According to r²SCAN+rVV10, MgCr₂Se₄ (space group Fd3̄m) has a magnetic moment of 0.86 μB/atom.
According to r²SCAN+rVV10, Sc3Mg3In2 (space group Pm) has a density of 4.12 g/cm³, an energy above competing phases of 27 meV/atom, a cohesive energy of 3.23 eV/atom and a states at Fermi level of 0.61 per eV per atom.
At the r²SCAN linear response, Monte Carlo level, FeCo₄Ga (space group C2/m) (transition: Curie) shows a Curie temperature by linear response of 1641 K.
According to r²SCAN, the (100) surface plane of Mg₂Si (magnesium silicide) (space group Pnma) (remark: on (100), N next to Mg, H to Mg and Si) has a barrier to splitting adsorbed NH3 in r2SCAN of 1.09 eV, a barrier to splitting gaseous NH3 in r2SCAN of 0.16 eV, an energy of NH3's fragments side by side in r2SCAN of -1.06 eV and a transition-state energy for splitting NH3 in r2SCAN of 0.157 eV.
According to HSE, Cd2OTe (space group I-42d) has a calculated band gap of 0.48 eV.
According to r²SCAN+rVV10, Tl₂MnGeTe₄ (space group I4̄2m) has a magnetic moment of 0.00 μB/atom.
According to HSE, HfVF6 (space group Fm-3m) has a calculated band gap of 3.87 eV.
At the RPBE level, the (0001) surface of ZrBr (space group R-3m) shows an adsorption energy of OH by RPBE of 0.48 eV, an adsorption energy of OOH by RPBE of 4.98 eV and an adsorption energy of OH less that of OOH by RPBE of -4.5 eV.
At the G0W0@r²SCAN level, MgIn₂Se₂S₂ (space group R3̄m) (start: r²SCAN) shows a least direct gap by G0W0 from r2SCAN of 2.59 eV and an excess of the least direct gap over the band gap by G0W0 from r2SCAN of 0.02 eV.
According to HSE06+D3, Hg₂CdSeS₂ (space group Cmc2₁) has a formation energy of -0.40 eV/atom.
According to r²SCAN+rVV10, AgC₄N₃ (silver tricyanomethanide) (space group Ima2) has a magnetic moment of 0.00 μB/atom.
According to r²SCAN, Pb₃Ti₂O₇ (space group I4/mmm) has a density-of-states mass of the electrons of 2.51 mₑ, a density-of-states mass of the holes of 1.56 mₑ, a mean hole mass in r2SCAN of 0.55 mₑ, an electrons' least distance to the next band, among the states near their edge of 0.00 eV, an electron mass in the lightest direction of 0.50 mₑ and a distance from the electrons' edge to the other spin's of 0.00 eV.